Computed values

1. LiPaCSe (R-3m): r²SCAN mean net atomic charge of Li from Bader analysis 0.87 e, mean net atomic charge of Pa from Bader analysis 2.21 e, mean net atomic charge of C from Bader analysis -1.65 e, mean net atomic charge of Se from Bader analysis -1.43 e
2. CdZn3Se4 (P-4m2): r²SCAN+rVV10 shifted to the HSE06 gap computed optical absorption onset relative to Eg 0.05 eV, direct optical absorption onset E_onset at 10 μm⁻¹ 3.39 eV, α at 589 nm (direct transitions only) 0.00 per μm, photovoltaic efficiency limit of a 0.5 μm film from direct optical transitions 18.8 %
3. BaSr4Cu2N4 (P4/ncc): r²SCAN band gap pressure coefficient -4.4 meV/GPa, computed dE_g/d ln V 0.25 eV, computed volume deformation potential of the minimum direct band gap 0.52 eV, K 55.9 GPa
4. Ag3In3Ga8 (Immm): r²SCAN L* 92, CIELAB red-green coordinate a* 0.00, color parameter b* 0.00, metric chroma C*ab 0.00
5. La2Ga2Sn (Cmcm): r²SCAN average Bader volume of La 25.7 Å3, average Bader volume of Ga 24.4 Å3, average Bader volume of Sn 35.5 Å3
6. Ba2CoTeO6 (Fm-3m): r²SCAN+U bulk modulus divided by modulus of rigidity 1.98, longitudinal wave velocity 5.70 km s⁻¹, vt 3.13 km s⁻¹, Debye velocity 3.49 km s⁻¹, Debye temperature θD 436 K, theoretical minimum κL 1.2 W m-1 K-1
7. PuTaO4 (P2/c): HSE computed minimum direct band gap 3.14 eV
8. C17H15BrOS (P2_1): r²SCAN+rVV10 principal EFG component Vzz at the O site 14.5 ×10²¹ V/m², EFG asymmetry (O) 0.35, absolute value of the nuclear quadrupole coupling constant of oxygen 8.95 MHz, frequency of the uppermost O NQR line 2.62 MHz, principal EFG component Vzz at the S site -27.7 ×10²¹ V/m², EFG asymmetry (S) 0.62
9. LaZrSb (P4/nmm): r²SCAN+rVV10 plasma energy 3.16 eV, rms electron group velocity at EF 4.55 ×10⁵ m/s, resistivity–mean free path product (ρλ) 23.1 ×10⁻¹⁶ Ω m², smallest intraband plasma frequency 1.78 eV, largest intraband plasma frequency 3.67 eV, resistivity–mean free path product along the best axis 17.2 ×10⁻¹⁶ Ω m²
10. Ti2RhSi2 (P4/mbm): r²SCAN volume-normalized absorption cross section of a small nanosphere in water (400–700 nm) 11 μm²/μm³, volume-normalized absorption cross section of a small nanosphere in water (700–1350 nm) 4.1 μm²/μm³
11. ordered Sr0.25Ca0.75Cu (P3m1): r²SCAN+rVV10 (remark: metallic, and in good metals electrons carry most of the heat) bulk modulus divided by modulus of rigidity 2.30, longitudinal wave velocity 3.70 km s⁻¹, vt 1.94 km s⁻¹, Debye velocity 2.17 km s⁻¹, Debye temperature θD 215 K, theoretical minimum κL 0.47 W m-1 K-1
12. KLuP2S6 (P-1): HSE computed bandgap 3.63 eV
13. CsLaHgTe3 (Cmcm): HSE computed bandgap 1.83 eV
14. Dy2Co(SO4)2(TeO3)2 (P-1): HSE (remark: 4f levels left out) computed minimum direct band gap 4.80 eV, computed electronic band gap Eg with SOC included 4.73 eV
15. Sr2Au3Al6 (P-62m): r²SCAN average volume per atom 21.4 Å3/atom
16. Sr3Ag4Zn2 (C2/m): r²SCAN VLT (10 nm film) 40 %, hyperbolic window width 0.00 eV, average interband ε₂ between 800 and 2500 nm 25
17. BiRuSbO6 (P-31c): r²SCAN conduction-band effective mass parallel to the ab plane 5.5 m_e, electron effective mass along c 43 m_e
18. PtGeAs (P21/c): r²SCAN incompressibility 138 GPa
19. Mn3Al4Cr2O12 (C2/m): r²SCAN+U ΔHf -2.80 eV per atom
20. Cu2GaAlO2(AsO4)2 (P21): r²SCAN effective hole mass parallel to a 7.0 m_e, b-axis hole effective mass 37 m_e
21. ZrTa4S8 (P6_3/mmc): r²SCAN ε″ (interband, 0.5 eV) 3.7, ε″ (interband, 0.75 eV) 6.5, ε″ (interband, 1 eV) 9.2, ε″ (interband, 1.25 eV) 8.0, ε″ (interband, 1.5 eV) 9.8, ε″ (interband, 2 eV) 9.5
22. TiRhIr2Al4 (R-3m): r²SCAN ΔHf -0.91 eV per atom
23. BaMn2C2 (I4/mmm): r²SCAN n(Ba 5p) per atom summed over filled states 6.0, mean energy of the filled barium 5p states measured from the Fermi level -14.47 eV, n(Mn 3d) per atom summed over filled states 5.7, mean energy of the filled manganese 3d states measured from the Fermi level -3.06 eV, n(C 2p) per atom summed over filled states 3.7, mean energy of the filled carbon 2p states measured from the Fermi level -3.79 eV
24. Ta2NbFe8Ga (P3m1): r²SCAN Nb spin moment magnitude (with SOC) 0.39 μB, net μ_spin (SOC) 16.00 μB per formula unit
25. LiBaGaO3 (Cmcm): r²SCAN ΔHf -2.41 eV per atom
26. W (Pm-3n): r²SCAN W–W nearest-neighbor distance 2.53 Å
27. ZrPdZn2 (Pmmn): r²SCAN ε″ (interband, 0.5 eV) 19, ε″ (interband, 0.75 eV) 22, ε″ (interband, 1 eV) 28, ε″ (interband, 1.25 eV) 29, ε″ (interband, 1.5 eV) 23, ε″ (interband, 2 eV) 22
28. ordered Sr0.75Ca0.25 (Pmmm): r²SCAN incompressibility 13 GPa
29. SrOsCl6 (R-3m): r²SCAN+rVV10 ΔHf -1.45 eV per atom
30. Ca3YSe4 (Cmmm): r²SCAN+rVV10 N_3d(EF) of Ca in states/(eV·Ca atom) 0.25, N_4d(EF) of Y in states/(eV·Y atom) 0.92, N_4p(EF) of Se in states/(eV·Se atom) 0.035
31. Sr2CaWN4 (Pmn21): r²SCAN shifted to the HSE06 gap refractive index along the a axis at 589 nm 2.31, nb(589 nm) 2.30, real part of the refractive index for E ∥ c at 589 nm 2.28
32. Ag2CdSiTe2Se2 (Fmm2): r²SCAN+rVV10 band gap pressure coefficient 44.1 meV/GPa, computed dE_g/d ln V -2.28 eV, computed volume deformation potential of the minimum direct band gap -2.19 eV, K 51.6 GPa